At the rVV10 level, rhombohedral CdAt2 (R-3m, No. 166) shows an E_f of -0.6 eV/atom.
According to DFT-PBEsol, V_Cs^{0} in orthorhombic Cs2Mn3Te4 (Ibam, No. 72) (supercell of 36 atoms) (remark: not the ground state; doubtful: it relaxed to a cell whose proportions differ from the given one's by over 8%) has a computed electronic gap between occupied and empty levels of 0.000 eV.
According to DFT-PBEsol, tetragonal Ta2AuAl (P4/mmm, No. 123) (remark: without LO-TO splitting) has an ω_max(Γ) of 353 cm-1.
At the DFT-r2SCAN level, the (101) surface of tetragonal Co3PdNi2 (P4/mmm, No. 123) (film 4.9 angstroms in thickness) shows a workfunction of 4.6 eV.
According to DFT-HSE06, the (100) surface of tetragonal TaCo4Al3 (I4/mmm, No. 139) (film 8.2 angstroms in thickness) has a near-Fermi-level density of states (DOS, window half-width ≈ 0.2 eV) of 0.244 states/eV per atom, a spin polarization near the Fermi level of 5.52 % and a maximum spin magnetic moment on a single atom of 1.554 μ_B.
According to DFT-r2SCAN, Cl_B in orthorhombic PdNi2B (Cmcm, No. 63) (1 out of 6) has a lattice constant a of 3.078 Å, a unit-cell edge length b of 8.398 Å, a cell length c of 6.631 Å, an average of the 9 shortest interatomic distances from the doping site of 2.371 Å and an atomic volume change ΔΩ/Ω_0 of 4.420 %.
According to DFT-HSE06, the (0001) surface of MoPt3Ni3 (P63/m) (10.7 Å film) has a workfunction of 5.2 eV.
At the DFT-r2SCAN level, the (001) surface of cubic HfS2 (Fd-3m, No. 227) (film 10.2 angstroms in thickness) shows an E_surf of 0.6 J/m².
According to rMS-RPBEl, the (110) surface of tetragonal Al2CS (I-42d, No. 122) (film 8.9 angstroms in thickness) has a computed VBM–CBM gap of 1.2 eV.
At the DFT-r2SCAN level, triclinic Ba2Ga2Al2Se5S3 (P1, No. 1) shows an atomic volume of 28 Å³/atom.
According to DFT-PBEsol, Y_Al^{0} (next to 5 Al, 2 Y and 3 Zn) in triclinic Y3Zn4Al7 (P-1, No. 2) (28-atom host supercell, chemical potentials taken from the elemental phases) has an E_f of 1.5 eV.
According to DFT-r2SCAN, a (100)-oriented slab of ZrAu2Al2 (ca. 8 Å thick, outermost aluminum exchanged for tin) has a near-Fermi-level density of states (DOS, window half-width ≈ 0.2 eV) of 0.505 states/eV per atom.